L12 TaCo3 (Pm-3m), Sb_Co center, 1 out of 24 | DFT (LDA) | density of states within about 0.4 eV of the Fermi level: 0.980 states/eV per atom
rhombohedral Mg2Zn2S3Se (R3m), Al_Zn center (next to 4 S), 1 out of 8 | DFT (r2SCAN) | lattice constant a: 3.972 Å | lattice constant c: 38.71 Å | mean distance from the doped site to its 4 nearest neighbours: 2.315 Å | change in volume per atom: 0.745 %
trigonal ordered Rb0.5K2.5P(11-20) slab (P3m1), thickness t = 11.3 Å | r2SCAN+D3(BJ)-ATM | electron affinity: 1.99 eV
Zr3C2N, film, in (10-10) orientation,, around 8 Å thick, {211} surface in the parent cubic setting | hybrid DFT (HSE06) | work function: 4.14 eV